GGA-PBEsol predicts that Rh3P2 [P-4m2] (r2SCAN structure) (remark: the lattice has imaginary phonons at 295 K in one or more functionals) has a ρ₀λ product along a (constant mean free path approximation) of 16.3 ×10⁻¹⁶ Ω m², a product of bulk resistivity and electron mean free path for current along c, with constant mean free path of 13.2 ×10⁻¹⁶ Ω m² and a resistivity × mean free path (constant MFP, based on direction-averaged conductivity) of 15.1 ×10⁻¹⁶ Ω m². harmonic transition-state theory on RPBE//rev-vdW-DF2 gives the decomposition of chemisorbed or physisorbed CHCCHCC to surface-bound CCCHCC and H on Al/Rh-terminated RhAl(110) a log10 of the forward rate coefficient in s⁻¹ at 200 °C of 3.2, a log10 of the forward rate coefficient in s⁻¹ at 300 °C of 5.0, a log10 of the forward rate coefficient in s⁻¹ at 400 °C of 6.3 and a log10 of the site-normalized backward rate constant in s⁻¹ at unit coverages, 300 °C of 6.5. transition-state theory on HSE06-D3(BJ)//r2SCAN+rVV10 predicts that Mo(CO)6 adsorbed on a full inhibitor layer of trimethoxy(propyl)silane (bound by Si(nPr)(OMe)3 + H* → SiC5H13O2* + CH4O; 2.8 per nm²) on amorphous SiO2 with 4.1 OH per nm² (1.45 nm² cell, gas at 10 Pa) (remark: not checked against measurements; one patch of a glass that a learned potential made; the slab has a lower form; with estimated vibrations) has a log10 of the equilibrium fractional coverage by the intact molecule at 250 °C, ignoring reactions of -8.3. rev-vdW-DF2 gives CH3NCH adsorbed on Si-terminated ZrSi2(021) (axes c < a < b) a nearest-neighbour C_ads–Si_surf distance of 1.89 Å, a nearest-neighbour N_ads–Zr_surf distance of 2.31 Å, a largest C-H bond length inside the adsorbate of 1.11 Å and a largest C-N bond length inside the adsorbate of 1.46 Å. r2SCAN+rVV10 predicts that an m-Hf$_{0.5}$Zr$_{0.5}$O$_{2}$ (-111) slab in vacuum (P21/c, 5 cation layers) (Hf and Zr in alternate planes, with 3 H2O taken up on each face per 44 Å² cell) (remark: this method missed its lab check) has a surface energy σ (mean of both faces, relative to the crystal and free H2O at 0 K) of -0.07 J/m2 and an adsorption energy per H$_{2}$O relative to the bare film (negative if favorable) of -1.373 eV. ωB97X-D3(BJ) gives the reactant complex of the gas-phase protolysis GeCl4 + N2H4 → GeCl3NHNH2 + HCl (singlet) a S$_{rel}$ (298 K, 1 bar, separated reactants as zero) of -155.7 J/(mol K) and a Hirshfeld group charge Q of the atoms originating from the first reactant of -0.26 e. DD-r2SCAN gives a Hg$_{Ge}$ center in diamond-cubic germanium [Fd-3m] (net spin 1 μB at charge -1 and 0 μB at charge -2) (remark: from an extrapolated curve; such barriers missed their lab check, and real ones can be far lower) a classical hole-capture energy barrier from the crossing of the configuration-coordinate curves, initial charge -2 of 0.75 eV. r2SCAN+rVV10 gives an inhibitor layer of CF3C2H4SH (bound by CF3C2H4SH → C3H4SF3* + ½ H2) on W (110), bare (1.48 nm² cell) (remark: this method missed its lab check on layers' densities and losses; its electronic state is in doubt) a ΔE$_{rxn}$ per added molecule, 4 → 4.7 nm⁻² of -2.26 eV, a ΔE$_{rxn}$ per added molecule, 4.7 → 5.4 nm⁻² of -1.71 eV, a ΔE$_{rxn}$ per added molecule, 5.4 → 6.1 nm⁻² of -1.57 eV and a ΔE$_{rxn}$ per added molecule, 6.1 → 6.7 nm⁻² of 2.72 eV. r2SCAN+SOC + Boltzmann transport with a constant mean free path predicts that Pd$_{3}$In intermetallic [Pm-3m] (r2SCAN structure) (remark: the same calculation in r2SCAN missed its lab check; the mean Hall coefficient's sign depends on the scattering that is assumed) has an initial slope dρ_H/dB of the ordinary Hall resistivity at 295 K (negative if electron-like) of 0.620 ×10⁻¹⁰ m³/C. optB86b-vdW gives a parallel bilayer of CdI2-type CaCl2 on InSe in AbbA BcA stacking (sites lettered from the bottom, anions in capitals, strained to a common lattice) (remark: not checked against measurements) an electrostatic potential difference (vacuum above minus vacuum below) of 125.3 mV, an interlayer shear mode of rigid layers of 16.7 cm-1 and a rigid-layer LBM frequency of 32.6 cm-1. PBEsol ΔSCF on r2SCAN+rVV10 geometries gives a Mo atom (bonded to 2 O and 2 Cl, and to As of the surface) of intact adsorbed MoO2Cl2 on bare GaAs (110) substrate (coverage 0.74 per nm²) (remark: its lab check passed, but had no case like this; its calibration, in a metal, may not carry over; less sure, as electrons probably drifted into a level that the hole pulls down; functionals disagree widely; less sure for a transition metal in a compound) a Mo 3d5/2 core-electron binding energy (CEBE) from the adsorbate-free substrate's vacuum level on a scale anchored to one measured line of 235.67 eV. LC-ωPBE-D3(BJ)/SMD//B3LYP-D4 with no outer waters gives the aqueous equilibrium [ReO3(OH)(H2O)] + H2O2 ⇌ [ReO2(O2)(OH)(H2O)] + H2O (ligand, in any protonation state: peroxide) (remark: not checked against measurements, and ωB97M-V/SMD's mean absolute error on binding constants is 8.1 log units) a logarithm of the equilibrium constant (log_10 K) at 25 °C of -4.3. LC-ωPBE-D3(BJ)/SMD//B3LYP-D4 predicts that the Si(NH$_{2}$)$_{3}$-NHSiH$_{3}$ + H2O reaction in aqueous solution (Si–N cleavage, silicon nitride cluster model) (3 further explicit waters, in pure water, associative path) (remark: this method missed its lab check; the change with temperature is unreliable; ωB97M-V's Si-N barriers are far below those from measured etch rates) has a per-bond log10 TST rate (rate in s⁻¹) in water alone at T = 80 °C of 0.6 and a per-bond log10 TST rate (rate in s⁻¹) in water alone at T = 160 °C of 1.4. r2SCAN ΔSCF predicts that a Zn atom (neighbours O at 1.89, 1.91, 2.05 and 2.05 Å; nearest metal Ga at 2.80 Å; 3.63 Å from the defect) at an O vacancy (charge +2; the missing O was bonded to 2 Ga and 2 Zn; nearest metals Ga at 1.8 Å, Zn at 2.3 Å, Zn at 2.6 Å, Ga at 2.6 Å and Zn at 3.0 Å) in amorphous Ga-Zn oxide (Ga:Zn = 2:1) (remark: not checked against measurements; a learned potential made the glass; includes a lasting rearrangement of the glass; without the cell's charged background, about 0.2 eV higher per unit of positive charge) has a ΔBE(Zn 2p) relative to the Zn mean in the defect-free film of 0.59 eV. r2SCAN + T-matrix and Boltzmann transport gives a Cr$_{B}$ center in zinc-blende boron phosphide [F-43m] (neutral, 3 unpaired electrons, 1e20 defects/cm³) (remark: this method missed its lab check; leaves out scattering by the defect's spin or reorientation; rough, as its electronic state depends on the k-points) a mean defect-induced phonon scattering rate at 1.5 THz of 7.9 ns⁻¹, a mean defect-induced phonon scattering rate at 2 THz of 300 ns⁻¹, a mean defect-induced phonon scattering rate at 3 THz of 59 ns⁻¹, a mean defect-induced phonon scattering rate at 4 THz of 92 ns⁻¹, a mean defect-induced phonon scattering rate at 6 THz of 160 ns⁻¹ and a mean defect-induced phonon scattering rate at 8 THz of 170 ns⁻¹. GGA-PBEsol gives carbon [Fd-3m] (in shear on (111) along [-1-12], other stresses relaxed) (remark: the same calculation in r2SCAN missed its lab check; the crystal gives way abruptly) a theoretical strength in shear τ$_{th}$ (first local maximum of the Cauchy stress) of 134.0 GPa. HSE06 predicts that W on Ga's site near the interface of amorphous HfO2 on amorphous InGa3Zn2O8 (4.0 Å into the amorphous InGa3Zn2O8 from interface 1) (remark: one site in one model; one charge is only metastable; the glass itself may hold the carrier; includes a wider rearrangement of the stack; this method missed its lab check) has a (+3/+2) charge transition level above the a-InGa$_{3}$Zn$_{2}$O$_{8}$ VBM of 2.98 eV. PBEsol (partly with r2SCAN force constants) + T-matrix and Boltzmann transport gives Mo on Al's site in α-Al2O3 [R-3c] (neutral, 3 unpaired electrons, 1e20 defects/cm³) (remark: the same calculation in r2SCAN missed its lab check; leaves out scattering by the defect's spin or reorientation) a ⟨τ$_{ph}$-def⁻¹⟩ at 2 THz (IFC perturbation only) of 0.34 ns⁻¹, a ⟨τ$_{ph}$-def⁻¹⟩ at 3 THz (IFC perturbation only) of 1.8 ns⁻¹, a ⟨τ$_{ph}$-def⁻¹⟩ at 4 THz (IFC perturbation only) of 5.7 ns⁻¹, a ⟨τ$_{ph}$-def⁻¹⟩ at 6 THz (IFC perturbation only) of 29 ns⁻¹, a ⟨τ$_{ph}$-def⁻¹⟩ at 8 THz (IFC perturbation only) of 45 ns⁻¹ and a ⟨τ$_{ph}$-def⁻¹⟩ at 12 THz (IFC perturbation only) of 93 ns⁻¹. r2SCAN-D4//ωB97X-D3(BJ) predicts that the reaction CH$_{2}$FCH=CH$_{2}$(g) → CHFCHCH$_{2}$(g) + H(g) (parent molecule: 3-fluoropropene) (remark: not checked against measurements) has a bond cleavage energy at 0 K of 3.23 eV. LAK on r2SCAN geometries predicts that an O atom (bonded to 4 In at 2.18 to 2.32 Å) in amorphous In-Ga-O with In:Ga = 3:1 (defect-free, quenched sample 2) (remark: such values missed their lab check; a learned potential made the glass) has a ¹⁷O quadrupole coupling constant (C_Q) of 3.14 MHz. transition-state theory on r2SCAN+rVV10 predicts that the reaction [C5H14NSi]* + MoO2Cl2 → Cl* + [C5H14NSi]MoO2Cl* at a full inhibitor layer of (dimethylamino)trimethylsilane (bound by SiMe3(NMe2) → SiC5H14N* + ½ H2; 1.8 per nm²) on Pt (111), bare (1.67 nm² cell, gas at 10 Pa) (remark: not checked against measurements; from a constrained structure, not a true saddle; the top may be a constrained point on the way into the layer; with estimated vibrations) has a log10(A / s⁻¹) for the reaction from the adsorbed state at 400 °C of 12.6 and a log10 of the first-order rate constant for reaction of the adsorbed species, in s⁻¹, at 400 °C of 10.4. r2SCAN+rVV10 predicts that lutetium-doped Hf$_{0.5}$Zr$_{0.5}$O$_{2}$ in the polar Pca2_1 phase, Lu on 12.5% of cation sites with compensating V_O on 3.12% of O sites (stress-free, one quasi-random Hf14Zr14Lu4O62 cell, uniform polarization reversal with oxygen crossing the cation planes, through Pbcm) (remark: not checked against measurements) has a polarization reversal barrier of 170.2 meV per formula unit, a reaction energy of polarization switching, E$_{final}$ − E$_{initial}$, without dopant rearrangement of 15.4 meV per formula unit and a switched charge density along c divided by two (P$_{s}$) of 70.6 μC/cm2. a collision-limit estimate on r2SCAN-D4//PBE0-D3(BJ) gives the gas-phase reaction SbCl3(NH2Me) → SbCl3 + MeNH2 (remark: not checked against measurements) a maximum possible log10 k∞ at 200 °C, k∞ in s⁻¹ of 11.5 and a maximum possible log10 k∞ at 300 °C, k∞ in s⁻¹ of 12.6. DD-PBE0 predicts that O-site vacancy in amorphous quaternary In–Ga–Zn–O, In:Ga:Zn = 2:1:1 (171-atom sample no. 4) (remark: a learned potential made the glass; not checked against measurements; corrected for the glass's own relaxation) has a thermodynamic (+2/0) level measured downwards from the conduction band minimum, with the site optimized separately for each charge state of -0.02 eV.